Co$_3$NiSi$_8$ [Pm-3m], +1.5% (110) biaxial strain by PET-OMAD-S (machine-learned potential) => energy relative to the unstrained cell 5.545 meV/atom, mean in-plane stress, positive in tension 4.481 GPa
Cd$_5$Hg$_2$S$_6$Se [Imm2], uniaxial strain ∥ [100]: +2% by PBEsol => energy relative to the unstrained cell 1.492 meV/atom, uniaxial stress, positive in tension 0.948 GPa
w-boron nitride, [1-100]–[11-20] shear strain: +2.25% by MACE-MPA-0+D3(BJ) (machine-learned potential) => energy relative to the unstrained cell 3.181 meV/atom, shear stress 7.842 GPa
AlLaLi$_2$O$_4$ [I-42m], (110)-plane biaxial strain: +2.4%, cell clamped out of plane by PBEsol => energy relative to the unstrained cell 9.642 meV/atom, mean in-plane stress, positive in tension 5.449 GPa